DFT results

HSE06 predicts that Ga$_{2}$Cu$_{4}$Ti$_{3}$ (P$\bar{6}$2m) has a formation energy of -0.2 eV/atom.